Computed values

* Co₃Ga₂Ge (space group Cmmm, no. 65): r2SCAN density of states within about 0.4 eV of the Fermi level 0.383 states/eV per atom, spin polarisation near the Fermi level 18.52 %, largest spin moment on one atom 0.765 μB
* Cu3Au-type MnPt₃, arsenic-for-manganese substitution, 1/8 substitution: PBEsol density of states within about 0.4 eV of the Fermi level 0.801 states/eV per atom, spin polarisation near the Fermi level 30.00 %, net spin moment of the cell 30.01 μB, largest spin moment on one atom 3.789 μB
* Hf₂TaS₅Te (space group P3m1, no. 156), phosphorus-for-sulfur substitution (site 4 of 5), 1/20 substitution: HSE06+D3(BJ) density of states within about 0.4 eV of the Fermi level 0.269 states/eV per atom
* Li3Ag2Cu (space group Amm2): LDA density of states within about 0.4 eV of the Fermi level 0.310 states/eV per atom
* AgCuSbS₄ (space group Imma, no. 74): PBEsol density of states within about 0.4 eV of the Fermi level 0.406 states/eV per atom
* BaPd₃Ge (space group Imma, no. 74), gallium-for-germanium substitution, 1/6 substitution: HSE06 density of states within about 0.4 eV of the Fermi level 0.325 states/eV per atom
* YScSb₂ (space group R3̄m, no. 166), tin-for-antimony substitution, 1/14 substitution: r²SCAN+SOC density of states within about 0.4 eV of the Fermi level 0.193 states/eV per atom
* B11 TiAu, bismuth-for-gold substitution, 1/16 substitution: r²SCAN+SOC (remark: doubtful: the average over energy may be far from the value at the Fermi level itself, and can even change the other way) density of states within about 0.4 eV of the Fermi level 0.532 states/eV per atom